Computed values

compound & symmetry & system & experiment & method & remark & result \\
\hline
Y₂GaInN₄(112̄0) & #166 & 5.0-Å-thick slab & - & DFT (PBEsol) & - & conduction band minimum below the vacuum level 3.50 eV \\
ordered AlP₀.₂₅As₀.₇₅(010) & #8 & 7.9-Å-thick slab & - & DFT (LDA) & doubtful: it includes the strain energy of another functional's geometry & surface energy σ 0.84 J/m2 \\
Ge3C & P63mc & (10-10) surface, 9.3 Å film & - & MACE-MPA-0 (machine-learned potential) & - & surface energy σ 0.57 J/m2 \\
Se₂SiO₆(010) & #14 & 6.5-Å-thick slab & - & DFT (PBEsol) & - & conduction band minimum below the vacuum level 4.48 eV \\
Ta₂NbC₃(001) & #71 & 14.3-Å-thick slab & - & RPBE & - & electronic density of states near the Fermi level (within about 0.2 eV) 0.404 states/eV per atom \\
ZrAgZnC₂ & #119 & - & - & r2SCAN+D3(BJ)-ATM & - & theoretical bandgap 0.00 eV \\
Cs₂YAgF₆ & #225 & - & - & r2SCAN+D3(BJ) & doubtful: it includes the strain energy of another functional's geometry & formation energy from the elements -3.24 eV per atom \\
Hf2ZrSnO8 & Fmm2 & neutral O vacancy (3-fold site), 24-atom cell, from the pure elements & - & MACE-MPA-0 (machine-learned potential) & doubtful: a label or description may not fit the structure that was computed & defect formation energy 3.38 eV \\
beta-Si3N4 & P63/m & (0001) surface, 4.4 Å film & Si3N4 (amorphous): electron affinity 2.1 eV & DFT (PBEsol) & - & conduction band minimum below the vacuum level 4.73 eV \\
ZrSi₂(001) & #63 & 9.1-Å-thick slab & - & DFT (PBEsol) & - & avg. NN distance rNN 2.528 Å; film thickness (nucleus to nucleus) 7.560 Å; min. internuclear distance 2.370 Å \\
Pt₅InAs & #123 & point defect Sn_In, on 1 of 4 sublattice sites & - & DFT (PBE) & - & ΔE_sub 0.35 eV \\
ordered MoSe₀.₅Te₁.₅ & #156 & point defect Bi_Te (site 6 of 6), on 1 of 18 sublattice sites & - & DFT (r2SCAN) & doubtful: it includes the strain energy of another functional's geometry & ΔE_sub 1.46 eV \\